Calculated properties

Calculations on a neutral vacant hafnium site in Hf2ZrFe9 in No. 166 (36-atom cell) with DFT-PBEsol yield an electronic density of states near the Fermi level (within about 0.4 eV) of 1.073 states/eV per atom, a spin polarisation near the Fermi level of -7.18 %, a total spin magnetic moment of the cell of 39.11 Bohr magnetons and a largest local magnetic moment (spin contribution) of 1.847 Bohr magnetons.

Calculations on a neutral Pd vacancy (site 2 of 5) in Pd12Zn3Bi in P4/mmm (32-atom cell) with DFT-PBEsol yield an electronic density of states near the Fermi level (within about 0.4 eV) of 0.783 states/eV per atom.

Calculations on W substituting for Ta (site 2 of 2) in Ta3Mo8 in C2/m (1 in 9) with DFT-HSE06 yield an electronic density of states near the Fermi level (within about 0.4 eV) of 0.383 states/eV per atom.

With DFT-r2SCAN, we obtain for a neutral vacant copper site (next to 11 Cu and 1 Pt) in PtCu8 in No. 139 (27-atom cell) an electronic density of states near the Fermi level (within about 0.4 eV) of 0.310 states/eV per atom.

Calculations on Hf in Im-3m with WC yield an electronic density of states near the Fermi level (within about 0.4 eV) of 1.844 states/eV per atom.

With DFT-r2SCAN, we obtain for Mg3Au2Zn2 in Cmmm (remark: doubtful) an electronic density of states near the Fermi level (within about 0.4 eV) of 0.253 states/eV per atom.

Calculations on nickel-site aluminum (14-fold site) in Ni2Ge (dinickel germanide) in No. 194 (4.17% Al) with SCAN yield an electronic density of states near the Fermi level (within about 0.4 eV) of 0.518 states/eV per atom.

Calculations on HfGa2Al3 in P-4m2 with rev-vdW-DF2 yield an electronic density of states near the Fermi level (within about 0.4 eV) of 0.378 states/eV per atom.

Calculations on Pt substituting for Au in Sc4AuGa3 in P4/mmm (1 in 4) with DFT-r2SCAN yield an electronic density of states near the Fermi level (within about 0.4 eV) of 0.577 states/eV per atom.

Calculations on Y2CrAgC in P4/mmm with r2SCAN+rVV10 yield an electronic density of states near the Fermi level (within about 0.4 eV) of 0.414 states/eV per atom, a spin polarisation near the Fermi level of -4.84 % and a largest local magnetic moment (spin contribution) of 2.466 Bohr magnetons.

Calculations on a neutral vacant silicon site in Nb5Fe4Si4 in No. 87 (26-atom cell) with DFT-r2SCAN yield an electronic density of states near the Fermi level (within about 0.4 eV) of 0.577 states/eV per atom, a spin polarisation near the Fermi level of -2.55 %, a total spin magnetic moment of the cell of 18.5 Bohr magnetons and a largest local magnetic moment (spin contribution) of 2.642 Bohr magnetons.

Calculations on Yb2InGe2 in No. 127 with r2SCAN+SOC (remark: doubtful: the average over energy may be far from the value at the Fermi level itself, and can even change the other way) yield an electronic density of states near the Fermi level (within about 0.4 eV) of 3.896 states/eV per atom.

Calculations on a neutral V vacancy (6-fold site) in V3GaC2 in P63/mmc (48-atom cell) with optB86b-vdW yield an electronic density of states near the Fermi level (within about 0.4 eV) of 0.551 states/eV per atom.

Calculations on AlB2-type TaB2 in P6/mmm with DFT-r2SCAN yield an electronic density of states near the Fermi level (within about 0.4 eV) of 0.301 states/eV per atom.

With DFT-r2SCAN, we obtain for Pd2InSb in No. 187 an electronic density of states near the Fermi level (within about 0.4 eV) of 0.464 states/eV per atom.

With r2SCAN+SOC, we obtain for Os substituting for Fe in FeSi in Pm-3m (12.5% Os) an electronic density of states near the Fermi level (within about 0.4 eV) of 0.340 states/eV per atom.

With DFT-PBEsol, we obtain for aluminum-site tin (12-fold site) in Co5Al6 in No. 12 (1 in 18) an electronic density of states near the Fermi level (within about 0.4 eV) of 0.471 states/eV per atom.

Calculations on Ti2V2CN3 in No. 166 with DFT-r2SCAN yield an electronic density of states near the Fermi level (within about 0.4 eV) of 0.575 states/eV per atom.

Calculations on a neutral vacant zirconium site (17-fold site) in Zr5Si3N in No. 162 (54-atom cell) with DFT (LDA) yield an electronic density of states near the Fermi level (within about 0.4 eV) of 0.467 states/eV per atom.

With HSEsol, we obtain for a neutral vacant bismuth site in Ca2BiO4 in No. 227 (56-atom cell) an electronic density of states near the Fermi level (within about 0.4 eV) of 0.177 states/eV per atom.

With DFT-r2SCAN, we obtain for a neutral vacant titanium site (next to 10 Si) in Ti3VGeSi7 in No. 3 (36-atom cell) an electronic density of states near the Fermi level (within about 0.4 eV) of 0.391 states/eV per atom.

With DFT-r2SCAN, we obtain for Pd substituting for Rh in Ir4Rh in C2/m (1 in 6) an electronic density of states near the Fermi level (within about 0.4 eV) of 0.978 states/eV per atom.

Calculations on Mn8Al7As in No. 227 (far pair) with DFT-PBEsol yield an electronic density of states near the Fermi level (within about 0.4 eV) of 0.974 states/eV per atom, a spin polarisation near the Fermi level of -75.55 %, a total spin magnetic moment of the cell of 25.01 Bohr magnetons and a largest local magnetic moment (spin contribution) of 1.915 Bohr magnetons.

Calculations on a neutral selenium self-interstitial in Y4GeBiSe2 in No. 10 (32-atom cell) with r2SCAN+rVV10 yield an electronic density of states near the Fermi level (within about 0.4 eV) of 0.259 states/eV per atom.